1. tetragonal Co4NiAl3 [No. 99]: AM05 DOS near E_F (about ±0.2 eV) 0.683 states/eV per atom, degree of spin polarisation around E_F -32.94 %, maximum atom-resolved spin moment 1.739 μB
2. rhombohedral Hf3In2 [No. 166], at p = 2 GPa: r²SCAN length of lattice vector a 4.916 angstrom, lattice parameter c 15.21 angstrom, density 11.97 g/cm^3, average nearest-neighbor distance 2.945 angstrom